| Formula | Space group | Case | Functional | Remark | Result |
|---|---|---|---|---|---|
| MoCrSi2 | P21 | +0.8% biaxial strain in the (100) plane | GGA-PBEsol | - | density of electronic states g(E) within roughly 0.2 eV on either side of the Fermi level 0.909 states/eV per atom; energy difference ΔE with respect to the unstrained lattice 2.358 meV/atom; average in-plane stress (tensile positive) 3.433 GPa |
| Sc2Ga | P63/mmc | - | r²SCAN | - | heat of formation -0.55 eV per atom |
| BaSrCl4 | P4/mmm | - | GW (G0W0 from PBE) | - | calculated smallest direct gap 7.550 eV |
| ReSeO6 | P6/mmm | - | DFT-LDA | - | volume per atom 14.0 A^3/atom |
| Mn3GaN | P4/mmm | +1.5% biaxial strain in the (001) plane | GGA-PBEsol | not the ground state | magnetic moment 0.00 μB per atom |
| WVO4 | P2/m | +1.5% uniaxial strain along [001] | RPBE | - | magnetic moment 0.00 μB per atom |
| TiPtSe2Te2 | P3m1 | +1.5% biaxial strain in the (0001) plane | AM05 | doubtful: the average over energy may be far from the value at the Fermi level itself, and can even change the other way | density of electronic states g(E) within roughly 0.4 eV on either side of the Fermi level 0.414 states/eV per atom |
| Sn2ZrMo2S10 | P-3m1 | - | DFT-LDA | - | magnetic moment 0.00 μB per atom |